Simulation summary

With DFT (r2SCAN), we obtain for tistarite (titanium(III) oxide) (wavelength: 1000, thickness: 10) a reflectance at 1000 nm of 60 %, a plasmonic quality −ε1/ε2 at 1000 nm of 0.33, a lightness L* of 82, a redness a* of -13, a yellowness b* of 21 and a chroma C* of 24.